## gas-phase conversion of GeCl4 to GeCl3NHNH2 via protonolysis by N2H4 with release of HCl
PBE0-D3(BJ)//ωB97X-D3(BJ) results
remark: the same calculation in ωB97M-V missed its lab check on activation energies
activation enthalpy ΔH‡ at 298 K for the singlet pathway from isolated reactants: 39.5 kJ/mol

## gas-phase reaction Ga(NEtMe)3 + H2S → Ga(NEtMe)2(SH) + HNEtMe
PBE0-D3(BJ) results
remark: not checked against measurements; the reactants first form a complex; the barrier from the reactants' complex may be much higher
one-step activation enthalpy at 298 K relative to the separated reactants: -19.0 kJ/mol
S(TS) − ΣS(separated reactants) at 298 K and 1 bar, one step: -168 J/(mol K)